1. orthorhombic PrRh₂SbN (Cmcm): r²SCAN, for the best-conducting or the mean polarisation (remark: above a zero of ε1 at 1.03 eV that is too damped to count) energy of the lowest plasmon for the best-conducting or the mean polarisation 15.26 eV
2. orthorhombic divanadium trioxide (Ibca): r²SCAN+U bulk modulus 213 GPa [experiment: V2O3 (karelianite, R-3c): bulk modulus = 171 GPa (isothermal, pressure derivative assumed 4, high-pressure XRD)]
3. monoclinic CsCu₃Se₂ (C2/m): DD-r²SCANH with spin-orbit coupling excess of the least direct gap over the band gap by DD-r2SCANH 0.00 eV
4. Cu8ZnCoTa6O24 (R3): r²SCAN net moment 0.00 μB per atom